Simulation summary

PET-OMat-S (machine-learned potential) gives Ag3Pd3InSb (Imm2) (+1.2% biaxial strain in the (010) plane) a strain-induced change in total energy of 2.287 meV/atom and an average in-plane stress (tensile positive) of 1.661 GPa.
PET-OMat-S (machine-learned potential) predicts that Si<sub>3</sub>Ge<sub>6</sub>C (R3m, rhombohedral) ([0001] axis strained uniaxially by -2%) has a strain-induced change in total energy of 4.034 meV/atom and an applied uniaxial stress (σ > 0 for tension) of -3.187 GPa.
r²SCAN predicts that α-CsPbCl<sub>3</sub> (under biaxial strain of -0.5% in the (001) plane) has a strain-induced change in total energy of 0.525 meV/atom and an average in-plane stress (tensile positive) of -0.333 GPa.
MACE-MPA-0 (machine-learned potential) predicts that Ag<sub>2</sub>HgSiSe<sub>2</sub>Te<sub>2</sub> (Pm, monoclinic) ([001] axis strained uniaxially by -2.4%) has a strain-induced change in total energy of 1.718 meV/atom and an applied uniaxial stress (σ > 0 for tension) of -0.746 GPa.